* TiNiSi-type HoPdAl: r²SCAN interband part of Im ε(ω) at a photon energy of 3 eV 8.7, interband part of Im ε(ω) at a photon energy of 5 eV 7.3
* RhPt3Sb8 (R-3): r²SCAN interband part of Im ε(ω) at a photon energy of 3 eV 24, interband part of Im ε(ω) at a photon energy of 5 eV 8.1
* CaLa2Mg9 (R-3m): r²SCAN interband part of Im ε(ω) at a photon energy of 3 eV 7.0, interband part of Im ε(ω) at a photon energy of 5 eV 2.7
* ScRu3Ga2 (P-3m1): r²SCAN interband part of Im ε(ω) at a photon energy of 0.5 eV 121, interband part of Im ε(ω) at a photon energy of 0.75 eV 37, interband part of Im ε(ω) at a photon energy of 1 eV 20, interband part of Im ε(ω) at a photon energy of 1.25 eV 15, interband part of Im ε(ω) at a photon energy of 1.5 eV 15, interband part of Im ε(ω) at a photon energy of 2 eV 12